First-principles data

brookite (TiO<sub>2</sub>), Al<sub>Ti</sub>, in the growth regime where the defect forms most readily / r2SCAN with HSE06 band edges / defect formation energy with E<sub>F</sub> halfway between the VBM and CBM 0.68 eV
triclinic K<sub>5</sub>Na<sub>3</sub>Mo<sub>4</sub>O<sub>16</sub> in P1, no. 1, K<sub>Na</sub>, 1a position (0.34, 0.67, 0.68), optimal growth conditions for forming this defect / r2SCAN with HSE06 band edges / defect formation energy with E<sub>F</sub> halfway between the VBM and CBM 0.00 eV
double perovskite Sr<sub>2</sub>InNbO<sub>6</sub> in P2<sub>1</sub>/c, no. 14, Cr<sub>Nb</sub>, in the growth regime where the defect forms most readily / r2SCAN with HSE06 band edges (remark: further charges may be stable) / defect formation energy with E<sub>F</sub> halfway between the VBM and CBM 0.87 eV
rhombohedral InGaO<sub>3</sub> in R-3, no. 148, Cl<sub>O</sub>, in the growth regime where the defect forms most readily / r2SCAN with HSE06 band edges (remark: further charges may be stable) / defect formation energy with E<sub>F</sub> halfway between the VBM and CBM 0.78 eV
cubic Ba<sub>2</sub>AlNbO<sub>6</sub> in Fm-3m, no. 225, Nb<sub>Al</sub>, in the growth regime where the defect forms most readily / r2SCAN with HSE06 band edges (remark: further charges may be stable) / defect formation energy with E<sub>F</sub> halfway between the VBM and CBM -2.28 eV
Sr2GaNbO6 in I4/m, Mg on Ga's site, in the growth that favours it most / r2SCAN with HSE06 band edges / defect formation energy with E<sub>F</sub> halfway between the VBM and CBM -0.39 eV
ferroelectric orthorhombic HfO<sub>2</sub>, Sc<sub>Hf</sub>, in the growth regime where the defect forms most readily / r2SCAN with HSE06 band edges / defect formation energy with E<sub>F</sub> halfway between the VBM and CBM -0.51 eV
orthorhombic Dy<sub>2</sub>OS<sub>2</sub> in Pnma, no. 62, Mn<sub>Dy</sub>, 4c position, (x, y, z) = (0.16, 0.25, 0.76), growth chemical potentials minimizing the defect's E<sub>form</sub> / r2SCAN with HSE06 band edges / defect formation energy with E<sub>F</sub> halfway between the VBM and CBM 0.59 eV
pseudowollastonite-type BaGeO<sub>3</sub>, Ge<sub>i</sub>, in the growth regime where the defect forms most readily / r2SCAN with HSE06 band edges (remark: further charges may be stable) / defect formation energy with E<sub>F</sub> halfway between the VBM and CBM 0.78 eV
monoclinic Ba(BF<sub>4</sub>)<sub>2</sub> in C2/m, no. 12, F<sub>i</sub>, in the growth regime where the defect forms most readily / r2SCAN with HSE06 band edges / defect formation energy with E<sub>F</sub> halfway between the VBM and CBM -0.01 eV
cassiterite (SnO<sub>2</sub>), Nb<sub>Sn</sub>, in the growth regime where the defect forms most readily / r2SCAN with HSE06 band edges (remark: further charges may be stable) / defect formation energy with E<sub>F</sub> halfway between the VBM and CBM -1.18 eV
hexagonal LaSeF in P6<sub>3</sub>/mmc, no. 194, F<sub>Se</sub>, in the growth regime where the defect forms most readily / r2SCAN with HSE06 band edges (remark: further charges may be stable) / defect formation energy with E<sub>F</sub> halfway between the VBM and CBM 0.20 eV